At the Stillinger-Weber (force field) level, ordered ZnS0.5Te0.5 (P3m1, No. 156) (-1.5% uniaxial strain along [0001]) shows an energy difference ΔE with respect to the unstrained lattice of 1.680 meV atom⁻¹ and a σ_uniaxial (tensile > 0) of -1.465 GPa. According to PBEsol, antifluorite lithia (+1.6% uniaxial strain along [110]) has an energy difference ΔE with respect to the unstrained lattice of 0.912 meV atom⁻¹ and a σ_uniaxial (tensile > 0) of 2.382 GPa. According to PBEsol, Cs2PbBr4 (C2/m, No. 12) (+1% biaxial strain in the (010) plane) has an energy difference ΔE with respect to the unstrained lattice of 0.642 meV atom⁻¹ and a mean in-plane stress (negative in compression) of 0.265 GPa. According to PET-OMat-S (machine-learned potential), chalcopyrite zinc tin phosphide (+1.6% uniaxial strain along [001], other dimensions held) has an energy difference ΔE with respect to the unstrained lattice of 1.901 meV atom⁻¹ and a σ_uniaxial (tensile > 0) of 1.597 GPa. According to SevenNet-l3i5 (machine-learned potential), MoPd4 (I4/m, No. 87) (+1% biaxial strain in the (001) plane) has an energy difference ΔE with respect to the unstrained lattice of 0.904 meV atom⁻¹ and a mean in-plane stress (negative in compression) of 0.938 GPa. According to PBEsol, wurtzite SiGe (P63mc) (-2.4% biaxial strain in the (0001) plane) has an energy difference ΔE with respect to the unstrained lattice of 16.34 meV atom⁻¹ and a mean in-plane stress (negative in compression) of -5.347 GPa. At the PBEsol level, Ca3SnSe4 (P4/mmm, No. 123) (-2.4% biaxial strain in the (001) plane) shows an energy difference ΔE with respect to the unstrained lattice of 14.00 meV atom⁻¹ and a mean in-plane stress (negative in compression) of -3.876 GPa. According to r2SCAN, BaCaF2 (R-3m) (-0.8% uniaxial strain along [11-20]) has an energy difference ΔE with respect to the unstrained lattice of 0.238 meV atom⁻¹ and a σ_uniaxial (tensile > 0) of -0.351 GPa.